Computed values

RPBE//r2SCAN+rVV10 run on bare Mo(110), reaction AlMe2* → AlMe* + Me* (further dissociation; following AlMe3 → AlMe2* + Me*; the grafted Al is bonded to three Mo of the surface), 1.12 nm² cell (remark: not checked against measurements) finished: energy change of the reaction = -0.15 eV, ΔEr to the product at the lowest-energy site found = -0.55 eV
optB88-vdW//rev-vdW-DF2 run on RuH(PF₂)(PF₃)₂(a) → RuH(PF₃)₂(a) + PF₂(a) on the ruthenium (0001) surface (remark: this method puts whole depositions too far uphill; a bond is so stretched that an adsorbate may be little more than its pieces; a ligand is bound by another atom than usual) finished: ΔE of reaction with adsorbates at infinite separation = 0.43 eV